Calculated properties

1. cerium-doped {Lu12}[Ga8](Al12)O48 garnet: GGA-PBEsol a_host 11.961 Å
2. {Ca10Y2}[Hf8](Al10Si2)O48:Ce: VASP (LDA) a_host 12.295 Å, emission energy 2.747 eV, vibrational linewidth at 300 K 221 meV
3. cerium-doped {Ca10Lu1Y1}[Al3Sc3Mg2](Si12)O48 garnet: GGA-PBEsol a_host 12.025 Å
4. cerium-doped {Ca11Y1}[Al7Mg1](Si12)O48 garnet: VASP (PBE) a_host 11.987 Å, emission energy 2.504 eV
5. {Ca8Lu3Y1}[Hf8](Al12)O48:Ce: GGA-PBEsol a_host 12.365 Å
6. cerium-doped {Lu12}[Al8](Al12)O48 garnet: VASP (PBE) a_host 11.956 Å, emission energy 2.534 eV